DFT results

Calculations on TiZn$_{2}$Cu$_{4}$GeS$_{8}$ in Pm, no. 6 with WC (remark: doubtful) yield an average electron effective mass of 1.72 m₀.
With HSEsol, we obtain for Zn$_{3}$S$_{2}$Te in Imm2, no. 44 an average electron effective mass of 0.16 m₀.
Calculations on Ga$_{4}$HgP$_{4}$Se in R3m, no. 160 with TM yield an average electron effective mass of 0.10 m₀.
Calculations on Al$_{2}$GaBN$_{4}$ in I-4, no. 82 with r2SCAN meta-GGA yield an average electron effective mass of 0.45 m₀.